Computed values

Crystal & Symmetry & System & Functional & Remark & Result \\
\hline
ZnHgSeTe(11$\bar{2}$0) surface & P3m1 & 4.3 Å film & HSE06+D3(BJ) & - & theoretical direct gap E$_{g}$,dir 2.781 eV \\
GeSe & - & sheet & optB86b-vdW & - & E$_{vac}$ − E$_{CBM}$ 3.45 eV \\
Al5InN6 & C2/m & - & HSE06 & - & theoretical energy band gap 4.75 eV \\
Cu2ClBr & P213 & neutral Br-on-Cl antisite, 32-atom cell, from the pure elements & MACE-MPA-0 (machine-learned potential) & - & defect formation enthalpy ΔH$_{f}$ 0.22 eV \\
Ga$_{3}$Zr & I4/mmm & - & r2SCAN & - & D(E) averaged from about 0.2 eV below to about 0.2 eV above E$_{F}$ 0.268 states/eV per atom; average band velocity magnitude at E$_{F}$ 7.796 10⁵ m/s \\
Ge$_{3}$As$_{4}$ & P$\bar{4}$3m & - & r2SCAN & - & bulk modulus B$_{0}$ 55 GPa \\
Ni$_{3}$Fe$_{4}$(110) surface & C2/m & 11.8 Å film & RPBE & doubtful: it includes the strain energy of another functional's geometry & E$_{surf}$ 2.32 J m-2 \\
ZnCdMgO$_{3}$(100) surface & Imm2 & 5.0 Å film & PBEsol & - & valence band maximum below the vacuum level 5.42 eV \\
PdSb2 & Pa-3 & (111) surface, 11.2 Å film & WC & doubtful: it includes the strain energy of another functional's geometry & E$_{surf}$ 1.00 J m-2 \\
In$_{3}$P$_{2}$As(11$\bar{2}$0) surface & P3m1 & 4.2 Å film & HSE06@PBE & - & E$_{vac}$ − E$_{CBM}$ 3.33 eV \\
ordered Si$_{0.5}$Ge$_{0.5}$C & - & two-dimensional structure & HSE06 & - & theoretical energy band gap 3.10 eV \\
ZnMgGa$_{2}$Al$_{2}$O$_{8}$ & Imm2 & - & PBEsol & - & v$_{t}$ (polycrystal) 4.267 km/s; θ$_{D}$ from the mean sound velocity 659.5 K \\
rutile germanium dioxide & P4$_{2}$/mnm & substitutional P on the O site, 1 in 16 & PBEsol & - & total spin magnetic moment of the cell 1 μ_B; largest local spin magnetic moment μ$_{spin}$ 0.357 μ_B \\
ordered In$_{0.5}$Ga$_{0.5}$Te & - & substitutional Cd on the Ga site in a sheet, 1 in 9 & PBEsol+D3 & - & electron work function 5.08 eV \\
SnTiHfSiO$_{8}$ & I$\bar{4}$m2 & - & PBE+U+D3(BJ)-ATM & doubtful & direction-averaged hole mass m$_{h}$ (harmonic mean) 1.506 mₑ \\
NiPtSi$_{2}$(100) surface & Pmn2$_{1}$ & 10.6 Å film & PBE & - & electron work function 4.87 eV \\